Calculated properties

At the PET-MAD-S 1.6+D3(BJ) (machine-learned potential) level, Zn3Si2GeP6 [C2] shows an average volume per atom of 18.9 Å^3/atom.
At the r²SCAN+D4 level, B2S2O9 [C2] shows an average volume per atom of 10.5 Å^3/atom.
At the r²SCAN+SOC level, intermetallic Hf5Cd [P4/mmm] (+1% uniaxial strain along [100]) shows an average volume per atom of 22.0 Å^3/atom.
At the r2SCAN level, Ga7N3Sb2As2 [P1] shows an average volume per atom of 18.3 Å^3/atom.